First-principles data

## a-In-Zn-O (cation ratio In:Zn = 2:1), O atom (neighbours In at 2.03 Å (which has 5 O), In at 2.15 Å (6 O), In at 2.18 Å (6 O)), undefected host, quenched structure no. 5, broadening width 1 eV, energies corrected to reproduce the experimental peak in ZnO
r²SCAN with a full core hole results
remark: not checked against measurements; a learned potential made the glass
oxygen K-edge photoabsorption cross section at peak 1 of 4: 0.96 Mb
O K-edge XAS intensity at the top of peak 2 of 4 (as a cross section): 0.71 Mb
photoabsorption cross-section σ at the 3rd of 4 O K-edge peaks: 0.61 Mb
σ_peak (O K-edge, peak 4 of 4): 0.50 Mb

## a-Ga-Zn-O (cation ratio Ga:Zn = 2:1), O atom (of a hydroxyl; neighbours Ga at 1.85 Å (which has 4 O), Ga at 2.09 Å (5 O); H at 0.987 Å; 0.99 Å from the defect) at interstitial H (charge +1; as a hydroxyl; nearest metals Ga at 2.3 Å, Ga at 2.4 Å, Ga at 2.6 Å, Zn at 2.6 Å and Zn at 3.0 Å), 1 eV broadening, energies calibrated against the measured ZnO peak
r²SCAN with half a core hole results
remark: not checked against measurements; a learned potential made the glass
oxygen K-edge photoabsorption cross section at peak 1 of 2: 0.61 Mb
O K-edge XAS intensity at the top of peak 2 of 2 (as a cross section): 1.57 Mb

## a-In-Zn-O (cation ratio In:Zn = 5:1), O atom (neighbours In at 2.14 Å (which has 6 O), In at 2.21 Å (5 O), In at 2.27 Å (5 O), In at 2.36 Å (5 O); 1.92 Å from the defect) at an O vacancy (charge +2; the missing O was bonded to 2 In and 1 Zn; nearest metals In at 1.9 Å, Zn at 2.0 Å, In at 2.2 Å, In at 3.0 Å and In at 3.2 Å), 1 eV broadening, energies calibrated against the measured ZnO peak
LAK with a full core hole on r²SCAN geometries results
remark: not checked against measurements; a learned potential made the glass; the structure isn't a minimum in HSE06
oxygen K-edge photoabsorption cross section at peak 1 of 2: 1.43 Mb
O K-edge XAS intensity at the top of peak 2 of 2 (as a cross section): 0.65 Mb

## a-In-Ga-O (cation ratio In:Ga = 1:5), O atom (neighbours Ga at 1.98 Å (which has 5 O), Ga at 1.99 Å (5 O), In at 2.08 Å (4 O)), undefected host, quenched structure no. 7, broadening width 1 eV, energies corrected to reproduce the experimental peak in ZnO
LAK with a full core hole on r²SCAN geometries results
remark: not checked against measurements; a learned potential made the glass
oxygen K-edge photoabsorption cross section at peak 1 of 4: 0.27 Mb
O K-edge XAS intensity at the top of peak 2 of 4 (as a cross section): 1.02 Mb
photoabsorption cross-section σ at the 3rd of 4 O K-edge peaks: 0.78 Mb
σ_peak (O K-edge, peak 4 of 4): 0.78 Mb

## amorphous InGaZnO4 generated with a cooling rate of 3 K/ps, mean spectrum of 8 random O atoms, undefected host, quenched structure no. 6, broadening width 1 eV, energies corrected to reproduce the experimental peak in ZnO
r²SCAN with half a core hole results
remark: not checked against measurements; a learned potential made the glass
height of the only peak in the O K-edge absorption cross-section: 1.02 Mb

## a-In-Ga-O (cation ratio In:Ga = 1:2), O atom (of a hydroxyl; neighbours Ga at 1.90 Å (which has 4 O), Ga at 2.15 Å (6 O), In at 2.59 Å (5 O); H at 0.986 Å; 0.99 Å from the defect) at interstitial H (charge +1; as a hydroxyl; nearest metals Ga at 2.3 Å, Ga at 2.7 Å, In at 2.7 Å, Ga at 2.8 Å and Ga at 2.9 Å), 1 eV broadening, energies calibrated against the measured ZnO peak
r²SCAN with half a core hole results
remark: not checked against measurements; a learned potential made the glass; includes a lasting rearrangement of the glass
height of the only peak in the O K-edge absorption cross-section: 1.50 Mb

## a-Ga-Zn-O (cation ratio Ga:Zn = 1:2), O atom (neighbours Ga at 1.87 Å (which has 4 O), Zn at 1.89 Å (4 O), Zn at 2.02 Å (4 O)), sample from quench run 4, no defects, structurally rearranged to lower energy, line broadening of 1 eV, absolute energy scale set by the measured peak of ZnO
LAK with a full core hole on r²SCAN geometries results
remark: not checked against measurements; a learned potential made the glass
oxygen K-edge photoabsorption cross section at peak 1 of 4: 1.29 Mb
O K-edge XAS intensity at the top of peak 2 of 4 (as a cross section): 0.71 Mb
photoabsorption cross-section σ at the 3rd of 4 O K-edge peaks: 0.55 Mb
σ_peak (O K-edge, peak 4 of 4): 0.47 Mb

## amorphous 2:1:1 indium-gallium-zinc oxide, O atom (neighbours Ga at 1.87 Å (which has 4 O), Zn at 1.96 Å (4 O), In at 2.21 Å (6 O), In at 2.59 Å (6 O)), undefected host, quenched structure no. 7, broadening width 1 eV, energies corrected to reproduce the experimental peak in ZnO
r²SCAN with half a core hole results
remark: not checked against measurements; a learned potential made the glass
oxygen K-edge photoabsorption cross section at peak 1 of 4: 1.05 Mb
O K-edge XAS intensity at the top of peak 2 of 4 (as a cross section): 0.97 Mb
photoabsorption cross-section σ at the 3rd of 4 O K-edge peaks: 1.01 Mb
σ_peak (O K-edge, peak 4 of 4): 0.43 Mb

## a-In-Zn-O (cation ratio In:Zn = 1:2), O atom (neighbours Zn at 1.98 Å (which has 4 O), In at 2.10 Å (5 O), Zn at 2.12 Å (5 O), In at 2.23 Å (5 O)), undefected host, quenched structure no. 4, broadening width 1 eV, energies corrected to reproduce the experimental peak in ZnO
LAK with a full core hole on r²SCAN geometries results
remark: not checked against measurements; a learned potential made the glass
oxygen K-edge photoabsorption cross section at peak 1 of 4: 1.01 Mb
O K-edge XAS intensity at the top of peak 2 of 4 (as a cross section): 0.82 Mb
photoabsorption cross-section σ at the 3rd of 4 O K-edge peaks: 0.43 Mb
σ_peak (O K-edge, peak 4 of 4): 0.43 Mb

## amorphous 3:1:1 indium-gallium-zinc oxide, O atom (neighbours Ga at 1.88 Å (which has 5 O), Zn at 1.95 Å (4 O), In at 2.11 Å (6 O); 2.21 Å from the defect) at an O vacancy (charge +2; the missing O was bonded to 1 In and 2 Ga; nearest metals Ga at 2.1 Å, Ga at 2.2 Å, In at 2.8 Å, In at 3.4 Å and In at 3.5 Å), 1 eV broadening, energies calibrated against the measured ZnO peak
LAK with a full core hole on r²SCAN geometries results
remark: not checked against measurements; a learned potential made the glass
oxygen K-edge photoabsorption cross section at peak 1 of 2: 0.97 Mb
O K-edge XAS intensity at the top of peak 2 of 2 (as a cross section): 0.76 Mb

## amorphous In-Ga-Zn oxide (In:Ga:Zn = 1:3:6), O atom (neighbours Ga at 1.82 Å (which has 4 O), Zn at 1.91 Å (4 O), Zn at 1.97 Å (4 O)), defect-free, quenched sample 6, 1 eV broadening, energy scale calibrated to ZnO's measured peak
r²SCAN with half a core hole results
remark: not checked against measurements; a learned potential made the glass
oxygen K-edge photoabsorption cross section at peak 1 of 2: 1.25 Mb
O K-edge XAS intensity at the top of peak 2 of 2 (as a cross section): 0.53 Mb

## a-In-Ga-O (cation ratio In:Ga = 2:1), O atom (neighbours Ga at 1.92 Å (which has 3 O), In at 2.19 Å (6 O), In at 2.21 Å (5 O), In at 2.42 Å (6 O); 2.7 Å from the defect) at an O vacancy (charge 0; the missing O was bonded to 2 In and 2 Ga; nearest metals Ga at 1.6 Å, Ga at 1.7 Å, In at 2.6 Å, In at 2.8 Å and Ga at 3.4 Å), 1 eV broadening, energies calibrated against the measured ZnO peak
LAK with a full core hole on r²SCAN geometries results
remark: not checked against measurements; a learned potential made the glass; includes a lasting rearrangement of the glass
oxygen K-edge photoabsorption cross section at peak 1 of 4: 1.07 Mb
O K-edge XAS intensity at the top of peak 2 of 4 (as a cross section): 0.56 Mb
photoabsorption cross-section σ at the 3rd of 4 O K-edge peaks: 0.52 Mb
σ_peak (O K-edge, peak 4 of 4): 0.37 Mb

## amorphous 4:1:1 indium-gallium-zinc oxide, O atom (neighbours In at 2.09 Å (which has 5 O), In at 2.10 Å (5 O), In at 2.13 Å (5 O), In at 2.26 Å (5 O); 2.72 Å from the defect) at an O vacancy (charge 0; the missing O was bonded to 3 In and 2 Zn; nearest metals In at 1.5 Å, In at 2.3 Å, In at 2.4 Å, Zn at 2.4 Å and Zn at 2.5 Å), 1 eV broadening, energies calibrated against the measured ZnO peak
r²SCAN with half a core hole results
remark: not checked against measurements; a learned potential made the glass
oxygen K-edge photoabsorption cross section at peak 1 of 3: 1.08 Mb
O K-edge XAS intensity at the top of peak 2 of 3 (as a cross section): 1.08 Mb
photoabsorption cross-section σ at the 3rd of 3 O K-edge peaks: 0.39 Mb

## a-Ga-Zn-O (cation ratio Ga:Zn = 1:5), O atom (neighbours Ga at 1.86 Å (which has 5 O), Ga at 1.90 Å (4 O), Zn at 2.04 Å (4 O), Zn at 2.17 Å (4 O)), undefected host, quenched structure no. 6, broadening width 1 eV, energies corrected to reproduce the experimental peak in ZnO
LAK with a full core hole on r²SCAN geometries results
remark: not checked against measurements; a learned potential made the glass
oxygen K-edge photoabsorption cross section at peak 1 of 3: 1.34 Mb
O K-edge XAS intensity at the top of peak 2 of 3 (as a cross section): 0.53 Mb
photoabsorption cross-section σ at the 3rd of 3 O K-edge peaks: 0.51 Mb

## amorphous Ga2O3, O atom (neighbours Ga at 1.85 Å (which has 4 O), Ga at 1.89 Å (5 O), Ga at 1.92 Å (5 O)), defect-free, quenched sample 6, 1 eV broadening, energy scale calibrated to ZnO's measured peak
r²SCAN with half a core hole results
remark: not checked against measurements; a learned potential made the glass
oxygen K-edge photoabsorption cross section at peak 1 of 4: 0.90 Mb
O K-edge XAS intensity at the top of peak 2 of 4 (as a cross section): 0.85 Mb
photoabsorption cross-section σ at the 3rd of 4 O K-edge peaks: 1.14 Mb
σ_peak (O K-edge, peak 4 of 4): 0.52 Mb

## amorphous In-Zn oxide (In:Zn = 1:1), O atom (neighbours In at 2.08 Å (which has 6 O), In at 2.11 Å (6 O), In at 2.16 Å (5 O)), defect-free, quenched sample 7, 1 eV broadening, energy scale calibrated to ZnO's measured peak
r²SCAN with a full core hole results
remark: not checked against measurements; a learned potential made the glass
oxygen K-edge photoabsorption cross section at peak 1 of 5: 0.97 Mb
O K-edge XAS intensity at the top of peak 2 of 5 (as a cross section): 0.72 Mb
photoabsorption cross-section σ at the 3rd of 5 O K-edge peaks: 0.61 Mb
σ_peak (O K-edge, peak 4 of 5): 0.72 Mb
σ_peak (O K-edge, peak 5 of 5): 0.33 Mb

## amorphous 4:2:3 indium-gallium-zinc oxide, O atom (neighbours Zn at 1.96 Å (which has 4 O), In at 2.02 Å (5 O), In at 2.08 Å (5 O)), undefected host, quenched structure no. 5, broadening width 1 eV, energies corrected to reproduce the experimental peak in ZnO
r²SCAN with a full core hole results
remark: not checked against measurements; a learned potential made the glass
oxygen K-edge photoabsorption cross section at peak 1 of 4: 0.76 Mb
O K-edge XAS intensity at the top of peak 2 of 4 (as a cross section): 0.58 Mb
photoabsorption cross-section σ at the 3rd of 4 O K-edge peaks: 0.79 Mb
σ_peak (O K-edge, peak 4 of 4): 0.60 Mb

## amorphous In-Ga oxide (In:Ga = 1:1), O atom (neighbours Ga at 1.89 Å (which has 5 O), In at 2.16 Å (6 O), In at 2.20 Å (6 O), In at 2.37 Å (5 O)), defect-free, quenched sample 8, 1 eV broadening, energy scale calibrated to ZnO's measured peak
r²SCAN with half a core hole results
remark: not checked against measurements; a learned potential made the glass
oxygen K-edge photoabsorption cross section at peak 1 of 2: 1.15 Mb
O K-edge XAS intensity at the top of peak 2 of 2 (as a cross section): 1.00 Mb